- a-TaC, formed by rapid cooling of the melt: GGA-PBEsol (remark: some light atoms bonded to each other; a learned potential made the glass) minimum C–C interatomic distance 1.33 Å, separation of the closest C–Ta pair 1.99 Å, minimum Ta–Ta interatomic distance 2.68 Å
- ZrN (No. 225), C randomly substituted for N, 5.8 defects per 100 lattice sites, i.e. 12% of the N sublattice: GGA-PBEsol shortest C–C distance 3.23 Å, minimum interatomic distance r_min for C-N pairs 3.19 Å, minimum interatomic distance r_min for C-Zr pairs 2.26 Å, shortest N–N distance 3.19 Å, minimum interatomic distance r_min for N-Zr pairs 2.26 Å, shortest Zr–Zr distance 3.19 Å
- Ru (No. 194), C atoms dispersed at random in the lattice interstices, N_defects/N_sites = 6.2/100: GGA-PBEsol shortest C–C distance 2.65 Å, minimum interatomic distance r_min for C-Ru pairs 1.95 Å, shortest Ru–Ru distance 2.52 Å
- CoSi (No. 198), C randomly substituted for Si, 3.1 defects per 100 lattice sites, i.e. 6% of the Si sublattice: GGA-PBEsol shortest C–C distance 2.71 Å, minimum interatomic distance r_min for C-Si pairs 2.32 Å, minimum interatomic distance r_min for C-Co pairs 1.86 Å, shortest Si–Si distance 2.61 Å, minimum interatomic distance r_min for Si-Co pairs 2.20 Å, shortest Co–Co distance 2.36 Å
- TiSi2 (No. 70), C randomly substituted for Si, 2.9 defects per 100 lattice sites, i.e. 4% of the Si sublattice: GGA-PBEsol shortest C–C distance 3.06 Å, minimum interatomic distance r_min for C-Ti pairs 2.18 Å, minimum interatomic distance r_min for C-Si pairs 1.89 Å, shortest Ti–Ti distance 2.85 Å, minimum interatomic distance r_min for Ti-Si pairs 2.40 Å, shortest Si–Si distance 2.37 Å
- WC (P-6m2), randomly placed C vacancies, 2.9 per 100 lattice sites, or 6% of the C sites: GGA-PBEsol shortest C–C distance 2.82 Å, minimum interatomic distance r_min for C-W pairs 2.16 Å, shortest W–W distance 2.79 Å
- a-Cu65C35, formed by rapid cooling of the melt: GGA-PBEsol (remark: some light atoms bonded to each other; not fully relaxed; a learned potential made the glass) minimum C–C interatomic distance 1.28 Å, separation of the closest C–Cu pair 1.82 Å, minimum Cu–Cu interatomic distance 2.33 Å
- Ir (Fm-3m), randomly placed interstitial C atoms, 12.0 per 100 lattice sites: GGA-PBEsol shortest C–C distance 2.57 Å, minimum interatomic distance r_min for C-Ir pairs 1.92 Å, shortest Ir–Ir distance 2.55 Å
- AlRh (No. 221), C atoms dispersed at random in the lattice interstices, N_defects/N_sites = 6.1/100: GGA-PBEsol (remark: a cell changed shape, which a film might not allow) shortest C–C distance 2.65 Å, minimum interatomic distance r_min for C-Al pairs 1.85 Å, minimum interatomic distance r_min for C-Rh pairs 1.93 Å, shortest Al–Al distance 2.62 Å, minimum interatomic distance r_min for Al-Rh pairs 2.38 Å, shortest Rh–Rh distance 2.77 Å